DFT results

1. rock-salt LuN(001) surface, thickness t = 9.5 Å: GGA-PBE EA 2.96 eV
2. anatase-type O2Zr(100) surface (I4_1/amd), thickness t = 6.0 Å: HSE06@PBE EA 2.20 eV [experimental value: O2Zr (phase not stated): electron affinity 2.07 eV]
3. InAlSb2 (R3m), (11-20) surface, 9.0 Å film: HSE06@PBE EA 3.72 eV
4. As2SSe2, 2D form: GGA-PBE (remark: doubtful) EA 4.19 eV
5. schiavinatoite (BNbO4), (110) slab, thickness t = 4.4 Å: WC EA 5.32 eV
6. BN (P-6m2), 2D form, number of layers: 5: HSE06@PBE EA 0.88 eV [experimental value: BN (cubic, F-43m): electron affinity -0.3 eV]
7. α-quartz O2Si(0001) surface, thickness t = 10.9 Å: GGA-PBE EA 4.15 eV [experimental value: O2Si (phase not stated): electron affinity 0.9 eV]
8. S2W, 2D form: GGA-PBE EA 3.91 eV